{"formula": "tetragonal (P42/nmc) ZrO2 with Er on 6.25% of the cation sites and compensating vacancies on 1.56% of the O sites", "case": "clamped to the polar phase's (001) plane at 0% biaxial strain, in its own lowest orientation, one quasi-random Zr30Er2O63 cell", "xc": "DFT (r2SCAN)", "remark": "the same calculation in r2SCAN+rVV10 missed its lab check", "average clamped static dielectric constant": 52.1, "clamped out-of-plane static dielectric constant with the c axis lying in the film plane": 69.7, "smallest eigenvalue of the static εr tensor at zero strain change": 19.8, "intermediate principal static dielectric constant (strain-clamped)": 61.2, "largest eigenvalue of the static dielectric tensor at fixed strain": 75.3}
{"formula": "Ti-substituted HfO₂ (monoclinic, P21/c) with a Ti cation fraction of 12.5%", "case": "in-plane cell vectors of the polar phase's (111) plane scaled by 0% biaxial strain, own orientation of lowest energy, one special quasi-random Hf₂₈Ti₄O₆₄ cell", "xc": "r2SCAN+rVV10", "remark": "not checked against measurements; the monoclinic phase is strongly distorted", "average clamped static dielectric constant": 28.4, "static permittivity normal to the film at fixed strain, with its long axis at about 55° to the film's normal, its twofold axis at about 55° to the film's normal and the normal within its acute angle": 24.7, "direction-averaged optical permittivity": 4.78, "smallest eigenvalue of the static εr tensor at zero strain change": 16.8, "intermediate principal static dielectric constant (strain-clamped)": 27.7, "largest eigenvalue of the static dielectric tensor at fixed strain": 40.7}
{"formula": "tetragonal (P42/nmc) phase of ZrO₂ doped with Ga on 12.5% of cation sites, with 3.12% of the O sites vacant for charge compensation", "case": "in-plane cell vectors of the polar phase's (111) plane scaled by +2% biaxial strain, own orientation of lowest energy, one special quasi-random Zr₂₈Ga₄O₆₂ cell", "xc": "DFT (r2SCAN)", "remark": "the same calculation in r2SCAN+rVV10 missed its lab check; the tetragonal cell is distorted, and is tetragonal only on average", "average clamped static dielectric constant": 33.5, "clamped static out-of-plane κ for a fourfold axis about 55° to the film normal": 39.5, "smallest eigenvalue of the static εr tensor at zero strain change": 21.7, "intermediate principal static dielectric constant (strain-clamped)": 34.4, "largest eigenvalue of the static dielectric tensor at fixed strain": 44.5}
{"formula": "Y-doped m-HfO₂ (P21/c), 6.25 cat% Y, with 1.56% compensating O vacancies", "case": "in-plane cell vectors of the polar phase's (001) plane scaled by +3% biaxial strain, own orientation of lowest energy, one special quasi-random Hf₃₀Y₂O₆₃ cell", "xc": "DFT (LDA)", "remark": "not checked against measurements", "average clamped static dielectric constant": 17.6, "static permittivity normal to the film at fixed strain, with its long axis in the film's plane and its twofold axis in the film's plane": 19.4, "direction-averaged optical permittivity": 4.89, "smallest eigenvalue of the static εr tensor at zero strain change": 15.1, "intermediate principal static dielectric constant (strain-clamped)": 18.2, "largest eigenvalue of the static dielectric tensor at fixed strain": 19.5}